DFT results

We ran B3LYP-D4/C-PCM on the aqueous cleavage of the Hf-N bond of Hf(NH2)3-NHHf(NH2)3 (a cluster model of a nitrogen-rich nitride of Hf) by F⁻ (explicit solvation by 3 further H2O, 1 mol dm⁻³ etchant, mechanism in which the metal first coordinates the new ligand) (remark: this method missed its lab check; another path, with a much lower barrier, may be taken instead; the metal has fewer neighbors than in many solids, so may react far more easily than its film; the metal may hold too few waters; ωB97M-V's barriers on metals are below measured ones; forms with a further bridge, which can be much lower, were left out) and found that its G(top) − G(bottom) at 25 °C for the two points that set the ωB97M-V barrier is 43.9 kJ mol⁻¹. We ran B3LYP-D4/C-PCM on HF2⁻-mediated Si–O bond scission in the SiO2 model cluster Si(OSiH3)(OH)2-OSiH3 in water (extra explicit waters: 4, etchant: 1 M, mechanism: associative) (remark: this method missed its lab check) and found that its G(top) − G(bottom) at 25 °C for the two points that set the ωB97M-V barrier is 57.3 kJ mol⁻¹. We ran B3LYP-D4/C-PCM on H3O⁺-mediated In–P bond hydrolysis in In(OH)2(H2O)–PH2 (InP cluster model) in aqueous solution (no additional explicit H2O molecules, 1 mol/L etchant, hydrolytic route) (remark: this method missed its lab check; the metal has fewer neighbors than in many solids, so may react far more easily than its film; the metal may hold too few waters; with so few waters the barrier may be far off; ωB97M-V's barriers on metals are below measured ones) and found that its G(top) − G(bottom) at 25 °C for the two points that set the ωB97M-V barrier is 100.1 kJ mol⁻¹. When water-induced Si–O bond rupture in a low-κ organosilicate modeled as a Si(CH3)(OH)2-OH cluster in aqueous solution (in neat water with 3 additional explicit waters, associative route) is calculated with B3LYP-D4/C-PCM (remark: this method missed its lab check), the G(top) − G(bottom) at 25 °C for the two points that set the ωB97M-V barrier is 117.3 kJ mol⁻¹. We ran B3LYP-D4/C-PCM on hydrolysis of the Sc–O bond in the Sc2O3 cluster model ScCl2(H2O)-OSc(OH)2(H2O) by H2O in aqueous solution (3 extra explicit H2O, pure water, hydrolysis reaction) (remark: this method missed its lab check; the metal has fewer neighbors than in many solids, so may react far more easily than its film; the metal may hold too few waters; ωB97M-V's barriers on metals are below measured ones; forms with a further bridge, which can be much lower, were left out) and found that its G(top) − G(bottom) at 25 °C for the two points that set the ωB97M-V barrier is 52.7 kJ mol⁻¹. When HF2⁻-mediated Si–O bond scission in the SiO2 model cluster Si(OH)2F-OSiH3 in water (extra explicit waters: 2, etchant: 1 M, mechanism: associative) is calculated with B3LYP-D4/C-PCM (remark: this method missed its lab check; rough, as its top isn't a saddle), the G(top) − G(bottom) at 25 °C for the two points that set the ωB97M-V barrier is 41.2 kJ mol⁻¹. We ran B3LYP-D4/C-PCM on hydrolysis of the Ta–O bond in the Ta2O5 cluster model TaO(OH)2-OTaO(OH)2 by H2O in aqueous solution (6 extra explicit H2O, pure water, hydrolysis reaction) (remark: this method missed its lab check; the metal has fewer neighbors than in many solids, so may react far more easily than its film; the metal may hold too few waters; ωB97M-V's barriers on metals are below measured ones; forms with a further bridge, which can be much lower, were left out) and found that its G(top) − G(bottom) at 25 °C for the two points that set the ωB97M-V barrier is 65.1 kJ mol⁻¹. When H3O⁺-mediated Si–C bond hydrolysis in Si(OH)3–CH3 (low-k SiCOH cluster model) in aqueous solution (dissociative mechanism, 2 additional explicit waters, etchant concentration 1 mol/L) is calculated with B3LYP-D4/C-PCM (remark: this method missed its lab check; probably too high, as the hydronium must stay beside the bond), the G(top) − G(bottom) at 25 °C for the two points that set the ωB97M-V barrier is 162.1 kJ mol⁻¹.